{"compound": "α-quartz GeO₂", "system": "Mg dopant on a Ge site, spin magnetic moments of 1 and 0 μB in charge states -1 and -2, respectively", "method": "HSE", "mass-weighted displacement ΔQ between charge states -1 and -2 [amu^½ Å]": 3.64, "maximum atomic displacement between charge states -1 and -2 [Å]": 0.27}